DFT results

[r2SCAN] LiSrN (P42/mmc, tetragonal): conduction-band effective mass = 0.28 m_e
[r2SCAN] SrPdPtO6 (P312): conduction-band effective mass = 3.50 m_e
[r2SCAN+rVV10] Cs2PdI2Cl4 (I4/mmm, tetragonal): conduction-band effective mass = 0.21 m_e
[r2SCAN] Bi4MgO8 (P-1, triclinic): conduction-band effective mass = 0.79 m_e